First-principles data

Q: What does detailed balance with unit sticking on optB88-vdW//rev-vdW-DF2 give for C<sub>2</sub>H<sub>6</sub> on the (110) surface of molybdenum (remark: the same calculation in rev-vdW-DF2 missed its lab check on binding energies)?
A: The desorption rate constant at 200 °C, log10(k/s⁻¹) is 11.2, the desorption rate constant at 300 °C, log10(k/s⁻¹) is 11.6 and the desorption rate constant at 400 °C, log10(k/s⁻¹) is 11.8.

Q: What does detailed balance with unit sticking on r²SCAN+rVV10//rev-vdW-DF2 give for MoOBr3 adsorbed on Si-terminated hexagonal MoSi2(10-11) (remark: the same calculation in rev-vdW-DF2 missed its lab check on binding energies; the surface itself rearranges; some starts fell apart, so it may be short-lived)?
A: The desorption rate constant at 200 °C, log10(k/s⁻¹) is -18.4, the desorption rate constant at 300 °C, log10(k/s⁻¹) is -11.8 and the desorption rate constant at 400 °C, log10(k/s⁻¹) is -7.3.